Calculated properties

Calculations on RbKNaF3 (space group Imm2) with DFT-PBEsol (remark: doubtful: the cell and its end members may not have kept one structure) yield an energy relative to the composition-weighted average of RbNa2F3 and RbK2F3 in their Immm forms of 20.92 meV atom⁻¹.